Simulation summary

Formula	Case	Theory	Remark	Desorption energy of the gaseous product [eV]
(0001) surface of β-Si3N4 terminated by OH (6.0 nm⁻²) and NH (6.0 nm⁻²)	etch step (*N)2(*NH)Si(OH) + H2O(g) + H2O(g) → (*N)(*NH)Si(OH)2 + *NH + H2O(g) (H2O breaking the Si-N back bond (to *N), with a second H2O as the proton's relay), cell area 1.50 nm²	HSE06-D3(BJ)//r²SCAN+rVV10	not checked against measurements; a better way to the gas may need less; the surface is metastable, as it has a lower form	0.42